DFT results

- monoclinic ordered MoS₁.₂Se₀.₈ [No. 8]: HSE06+D3(BJ) calculated maximum gap around the Fermi energy 1.435 eV, calculated electronic gap between occupied and empty levels 1.435 eV